orthorhombic MgCaSrP2 (Cmc21, #36) | DFT-r2SCAN | energy of formation: -1.26 eV/atom
TaNb7O12 (R3) | SevenNet-l3i5+D3(BJ) (machine-learned potential) | energy of formation: -2.29 eV/atom
monoclinic NiIrY2 (P21/m, #11) | DFT (LDA) (remark: doubtful: it includes the strain energy of another functional's geometry) | energy of formation: -0.64 eV/atom
CaRu4Sn6 (I-42m) | DFT (LDA) (remark: doubtful: it includes the strain energy of another functional's geometry) | energy of formation: -0.24 eV/atom
monoclinic PdPtSe2S2 (C2/m, #12) | TPSS (remark: doubtful: it includes the strain energy of another functional's geometry) | energy of formation: -0.23 eV/atom
orthorhombic CoNbTe2 (Cmce, #64) | DFT-r2SCAN (remark: doubtful: it includes the strain energy of another functional's geometry) | energy of formation: -0.36 eV/atom
orthorhombic Ag2GeTe3 (Cmc21, #36) | DFT-r2SCAN | energy of formation: -0.09 eV/atom
monoclinic Zr6C3N2 (C2/m, #12) | DFT-PBEsol | energy of formation: -1.32 eV/atom
tetragonal ZnMgSr (P4/nmm, #129) | MACE-MPA-0 (machine-learned potential) | energy of formation: -0.18 eV/atom
cubic OsLaRb2O6 (Fm-3m, #225) | DFT-HSE06 (remark: doubtful: it includes the strain energy of another functional's geometry) | energy of formation: -1.78 eV/atom
triclinic Cd2BeMg3Se6 (P1, #1) | SCAN (remark: doubtful: it includes the strain energy of another functional's geometry) | energy of formation: -1.08 eV/atom
Zr4Nb4Bi3Sb (Amm2) | PET-OMat-S (machine-learned potential) | energy of formation: -0.25 eV/atom
monoclinic Bi2In2Ba2P (C2/m, #12) | r2SCAN+D3(BJ) (remark: doubtful: it includes the strain energy of another functional's geometry) | energy of formation: -0.73 eV/atom
orthorhombic ordered SnS0.5Se0.5 (Pmc21, #26) | r2SCAN+rVV10 | energy of formation: -0.51 eV/atom
trigonal FeNaO6I (P312, #149) | DFT-r2SCAN | energy of formation: -1.02 eV/atom
hexagonal Rh3Ru (P63/mmc, #194) | DFT-HSE06 (remark: doubtful: it includes the strain energy of another functional's geometry) | energy of formation: 0.09 eV/atom
orthorhombic ordered TiNiGe0.5Si0.5 (Pmc21, #26) | MACE-MPA-0 (machine-learned potential) | energy of formation: -0.76 eV/atom
monoclinic SnZrHf2S8 (Pm, #6) | r2SCAN+D3(BJ) | energy of formation: -1.53 eV/atom
tetragonal Cu4Rh3 (I4/mmm, #139) | SCAN+rVV10 (remark: doubtful: it includes the strain energy of another functional's geometry) | energy of formation: 0.06 eV/atom
MgYCoCu3 (R3m) | DFT-r2SCAN | energy of formation: -0.12 eV/atom
orthorhombic Cu5Ag (Amm2, #38) | MACE-MPA-0 (machine-learned potential) | energy of formation: 0.07 eV/atom
tetragonal Al3PtCo2 (P4/mmm, #123) | optB86b-vdW (remark: doubtful: it includes the strain energy of another functional's geometry) | energy of formation: -0.71 eV/atom
tetragonal Sn4PtNiFe2Nb4 (I-4, #82) | WC | energy of formation: -0.38 eV/atom
tetragonal Al5Ir4Nb (P4/mmm, #123) | r2SCAN+SOC (remark: doubtful: it includes the strain energy of another functional's geometry) | energy of formation: -0.89 eV/atom
ZrHfO4 (I41/a) | N12 | energy of formation: -3.45 eV/atom
Ga8Sb7P (P3m1) | PET-OMat-S (machine-learned potential) | energy of formation: -0.15 eV/atom
tetragonal Ir2FeW (I4/mmm, #139) | mBEEF (remark: doubtful: it includes the strain energy of another functional's geometry) | energy of formation: -0.28 eV/atom
orthorhombic Ag2SiO3 (silver metasilicate) (Pmmn, #59) | DFT-PBEsol | energy of formation: -1.34 eV/atom
triclinic ordered Mg0.75Cd0.25TiN2 (P1, #1) | DFT-r2SCAN | energy of formation: -1.37 eV/atom
CaMg3Nb2N6 (P1) | DFT-HSE06 (remark: doubtful: it includes the strain energy of another functional's geometry) | energy of formation: -1.15 eV/atom
baddeleyite-type titanium(IV) oxide (P21/c, #14) | DFT-PBEsol | energy of formation: -3.09 eV/atom; vs experiment: TiO2 (TiO2 type): formation enthalpy = -3.26 eV/atom
Sr2Zn6Ga3 (P-62m) | DFT-HSE06 (remark: doubtful: it includes the strain energy of another functional's geometry) | energy of formation: -0.25 eV/atom